Computed values

orthorhombic CuPbMg₂O₄ in Pmm2
functional: DFT (LDA)
mean density of states in a window of roughly ±0.2 eV centred on EF: 0.272 states/eV per atom
max. atomic spin moment ms: 0.000 μB